Q: What does r2SCAN give for CdTe (F-43m) with As replacing 6.25% of the Te atoms (9.0×10²⁰ cm⁻³) (periodically repeated neutral impurity, at the pure host's r2SCAN+rVV10 lattice constants, SOC not included) (remark: the same calculation in HSE06 missed its lab check)?
A: The rigid-band blue shift of the absorption edge of the undoped host at the same hole density is 0.386 eV, the rigid-band optical mass of the undoped host at the same hole density is 0.637 m_e and the unscreened plasma energy of the undoped host in the rigid-band approximation at the same hole concentration is 1.40 eV.

Task: estimate the LAK on r2SCAN geometries result for MgZnO2 (Pmc21) with Al on 12.5% of the Zn sites (2.6×10²¹ cm⁻³) (ordered alloy, periodic array of neutral dopants, at the undoped r2SCAN lattice, no spin-orbit coupling) (remark: the same calculation in HSE06 missed its lab check).
Answer: Burstein–Moss shift of the undoped host at the same electron concentration in the rigid-band approximation 1.577 eV, optical effective mass m*_opt from rigidly filling the undoped host's conduction band with as many electrons 0.596 m_e and bare plasma energy for the same number of electrons in the rigid bands of the undoped host 2.47 eV

Q: What does LAK on r2SCAN geometries give for MgZnO2 (Pmc21) with Zr on 3.12% of the Mg sites (6.6×10²⁰ cm⁻³) (ordered alloy, periodic array of neutral dopants, at the undoped r2SCAN lattice, no spin-orbit coupling) (remark: the same calculation in HSE06 missed its lab check)?
A: The Burstein–Moss shift of the undoped host at the same electron concentration in the rigid-band approximation is 1.094 eV, the optical effective mass m*_opt from rigidly filling the undoped host's conduction band with as many electrons is 0.505 m_e and the bare plasma energy for the same number of electrons in the rigid bands of the undoped host is 1.90 eV.